{"formula": "α-cristobalite SiO2 (101) with silanol number αOH = 4.9 nm⁻² (single silanols)", "case": "C atom (in C6H17HfN2O; bonded to 3 H and C; one of 2 alike) of the adsorbed product of the step O-Hf(NEtMe)3* + H2O → O-Hf(NEtMe)2(OH)* + HNEtMe (earlier: Hf(NEtMe)4 binds at O-H and loses NEtMe as HNEtMe), adsorption density 0.61 nm⁻²", "xc": "PBEsol ΔSCF on r2SCAN+rVV10 geometries", "remark": "not checked against measurements; the product may have lower forms", "carbon 1s core-electron binding energy shift (ΔCEBE) from the C site with 3 H and one C as bonded neighbours in an isolated TEMAH molecule [eV]": -0.43}